First-principles data

At the DFT (PBEsol) level, rhombohedral Ni3Sn2 (space group #166) shows an electronic density of states near the Fermi level (within about 0.2 eV) of 0.583 states/eV per atom, a VRH shear modulus G of 59.37 GPa, a Young's modulus (Voigt–Reuss–Hill average) of 155.0 GPa, an elastic tensor component C11 of 234.9 GPa, an elastic tensor component C12 of 115.8 GPa and an elastic tensor component C13 of 76.33 GPa. At the DFT (r2SCAN) level, Sc4IrAg3 (space group R-3m) shows a unit-cell parameter a of 4.757 Å and a c lattice constant of 23.32 Å. At the DFT (PBEsol) level, Sn substituting for P (site 3 of 5) in In4Al4P7As (space group P2) (1 in 14) (remark: doubtful) shows a net spin magnetisation per cell of 0.104 Bohr magnetons and a maximum site-projected spin moment of 0.025 Bohr magnetons. According to DFT (PBEsol), V4InC2Sb (space group P-6m2) (remark: without LO-TO splitting) has a highest optical phonon frequency at Γ of 689 1/cm.